First-principles data

| crystal | system | theory | smaller of the two carbon normal-mode frequencies transverse to the reaction path with the host immobilized [cm-1] | frequency ν of the stiffer of the two C vibrations perpendicular to the diffusion path, host held fixed [cm-1] |
|---|---|---|---|---|
| transition state for C diffusion into Si/Ti-terminated TiSi(210) | axes b < c < a, 1.0 C atoms/nm², between its most stable site up to 2.15 Å deep and that 2.15 to 4.3 Å deep | rev-vdW-DF2 | 493 | 858 |